DFT results

## amorphous InGaZnO4 with a low mass density of 5.53 g cm⁻³, Ga atom (bonded to 4 O; 2.64 Å from the defect) at interstitial H (charge -1; as H on metal; nearest metals Ga at 1.6 Å, In at 2.5 Å, In at 2.5 Å, Zn at 2.6 Å and Ga at 2.6 Å)
LAK on r2SCAN geometries results
remark: such values missed their lab check; a learned potential made the glass; usually not the lowest form at this charge
C_Q (e²qQ/h) of ⁷¹Ga: 19.3 MHz

## a-Ga2O3, Ga atom (bonded to 4 O; 3.36 Å from the defect) at interstitial H (charge -1; as H on metal; nearest metals Ga at 1.5 Å, Ga at 2.9 Å, Ga at 2.9 Å, Ga at 3.0 Å and Ga at 3.3 Å)
LAK on r2SCAN geometries results
remark: such values missed their lab check; a learned potential made the glass; usually not the lowest form at this charge; the sign means little, as η is near 1
C_Q (e²qQ/h) of ⁷¹Ga: 29.3 MHz

## amorphous In-Ga mixed oxide with a molar In-to-Ga ratio of 3:1, Ga atom (bonded to 4 O at 1.83 to 1.87 Å), defect-free, melt-quenched sample 1
r²SCAN results
remark: such values missed their lab check; a learned potential made the glass
C_Q (e²qQ/h) of ⁷¹Ga: 23.6 MHz
EFG asymmetry parameter η: 0.80